Calculated properties

Within rSCAN, GeS2Sb2Te2 (R3m, rhombohedral) (remark: doubtful: the gap is so narrow that the bands may be inverted) is found to have a direction-averaged hole mass mh (harmonic mean) of 0.086 mₑ.
Sb substituting for Ge (site 1 of 2) in HfZrGe2O8 (I-4m2) (1 in 6) was studied in LAK, where its highest spin moment of any atom equals 0.202 Bohr magnetons.
AlIn3O6 (R3, rhombohedral) was studied in GGA-PBEsol, where its G_Hill equals 76.82 GPa, its isotropic Young's modulus in the Voigt–Reuss–Hill (VRH) scheme equals 201.5 GPa, its elastic modulus C11 equals 319.2 GPa, its elastic modulus C12 equals 155.5 GPa, its elastic modulus C13 equals 110.6 GPa and its elastic modulus C33 equals 240.1 GPa.
The (11-20) surface of ZrTiC (R3m) (4.8 Å film) was studied in PW91, where its E_vac − EF equals 2.65 eV.
Within GGA-PBEsol, the (100) surface plane of Al2As2InP (I-4m2, tetragonal) (4.1-Å-thick slab) is found to have a nearest-neighbor distance averaged over all atoms of 2.393 angstrom, a geometric slab thickness excluding atomic radii of 2.750 angstrom and a minimum atomic pair distance r_min of 2.285 angstrom.
Within rev-vdW-DF2, a 2D form of GeSe4Sn (P2/m, monoclinic) (number of layers: 2) is found to have a D(E) averaged from about 0.2 eV below to about 0.2 eV above EF of 0.212 states/eV per atom.
Within GGA-PBEsol, a (110) slab of BCV2 (thickness ≈ 8 Å, indexed as {100} in the underlying cubic cell) is found to have a D(E) averaged from about 0.2 eV below to about 0.2 eV above EF of 0.426 states/eV per atom.
A 2D form of 3R-MoSSe (number of layers: 1) was studied in DFT-LDA, where its enthalpy of formation equals -0.83 eV/atom.